Calculations on the recoil ejection of SiF3 from the surface of H-terminated Si(100)-(2×1) (one H per dimer atom) after addition of 5.1 HF per nm² (kick along the outward normal to the group SiF3 as a whole, which has 1 Si-Si bond to the surface and whose Si lies 1.48 Å below the highest atom, 1.18 nm² cell at 0 K, one trajectory after a recoil of 5.412 eV) with r2SCAN molecular dynamics yield a greatest force pulling the SiF3 back of 2.22 eV/Å, a rise of the SiF3 at the greatest force of 1.37 Å, an angle of its flight from the normal (as the SiF3 comes clear) of 68 degrees, a kinetic energy of its lateral motion (as the SiF3 comes clear) of 0.36 eV, a kinetic energy of its rotation and vibration (as the SiF3 comes clear) of 0.24 eV and a kinetic energy of the slab (as the SiF3 comes clear) of 0.78 eV.